DFT results

Formula & Theory & Remark & Result \\
\hline
P63mc GaN(10-10) on C2/c NdNbO4(110), fit 2 & r2SCAN+rVV10 with HSE06 band edges & 4f levels left out & valence band lineup (GaN measured from NdNbO₄) 1.27 eV; conduction band lineup (GaN measured from NdNbO₄) -0.720 eV \\
P63mc ZnO(10-10) on I41/amd CaCrO4(110) & r2SCAN+rVV10 with HSE06 band edges & - & valence band lineup (ZnO measured from CaCrO₄) 1.48 eV; conduction band lineup (ZnO measured from CaCrO₄) 0.439 eV \\